Simulation summary

ωB97M-V//r²SCAN+rVV10 run on fluorinated m-ZrO2(-111), F areal density 18.0 × 10¹⁴ cm⁻², reaction Zr* + 4 F* + HCOOH(g) → Zr vacancy + ZrF3(HCOO)(g) + HF(g) at a top Zr atom (originally bonded to 6 F; already out on the surface, 6.4 Å from its lattice site), after surface restructuring, in a cell of 1.33 nm² (remark: r2SCAN+rVV10 missed its lab check on which materials etch; the surface has many rebuilt forms, and lower ones may exist; the surface is metastable, as it has a lower form) finished: overall reaction energy, normalized per atom removed = 2.74 eV